Crystal, Symmetry, Case, Functional, Remark, Fermi contact hyperfine coupling of ⁴⁵Sc [MHz], ⁴⁵Sc dipolar hyperfine coupling constant T (A∥ = a_iso + 2T) [MHz]
wurtzite GaN, "P6_3mc, No. 186", "Cd_Ga-Sc_Ga associate, charge 0, spin 1/2, about Cs symmetry, nucleus: Sc with 4 N at 2.04 to 2.07 Å, part of the defect, 5.2 Å from the atom with the most spin", DD-PBE0 on HSE06 geometries, transition-metal guests' couplings missed their lab check, 7.20, 2.04